DFT results

Task: estimate the r2SCAN+rVV10 result for cubic LiTaCoGa (F4̄3m).
Answer: ΔEf -0.28 eV per atom

Task: estimate the HSE06 result for orthorhombic Ca₄MgTeS₄ (Immm) (remark: doubtful: it includes the strain energy of another functional's geometry).
Answer: ΔEf -1.98 eV per atom

Task: estimate the HSE06 result for monoclinic ordered Rb₀.₂Na₀.₈I (C2/m).
Answer: ΔEf -1.50 eV per atom

Task: estimate the MACE-MPA-0 (machine-learned potential) result for tetragonal ordered Ta₂Se₀.₇₅S₀.₂₅ (I4mm) (remark: doubtful: it includes the strain energy of another functional's geometry).
Answer: ΔEf -0.48 eV per atom